| Compound | Symmetry | Case | Method | Ionisation energy [eV] |
|---|---|---|---|---|
| Ba2Ca2Bi2O | I4/mmm | (210) surface, ending in Ba2Ca2Bi2O over Ba2Ca2Bi2O, from the bulk band edges | r²SCAN+rVV10 | 3.35 |
| NaHgPO4 | No. 63 | (010) slab, half a layer of O termination above Hg, from the bulk band edges | r²SCAN | 7.05 |
| Ta2MoO6 | No. 12 | (100) slab, Mo termination above O, from the bulk band edges | r²SCAN | 4.10 |
| Sn3GeO8 | No. 71 | (011) slab, 2 O termination above 2 Sn, from the bulk band edges | r²SCAN | 8.39 |
| Sr6Ni5O15 | No. 155 | (10-11) slab, O termination above O and SrNi, from the bulk band edges | r²SCAN+U | 4.82 |
| Ba4TeSe2S | Imma | (001) surface, ending in Ba2TeSe over Ba2SeS, from the bulk band edges | r²SCAN+rVV10 | 4.87 |
| Ge3As2Se6 | No. 166 | (01-111) slab, Se termination above Ge3As2Se4, from the bulk band edges | r²SCAN+rVV10 | 4.56 |
| AgCuIn2Te2Se2 | No. 5 | (20-1) slab, CuInTe2 termination above Se, from the bulk band edges | HSE | 5.49 |